Computed values

Crystal & Space group & Method & Remark & Calculated band gap E$_g$ [eV] \\
\hline
AgCu$_2$SbS$_4$ & I$\bar{4}$2m & TASK & doubtful: so small a gap may close between the k-points & 0.09 \\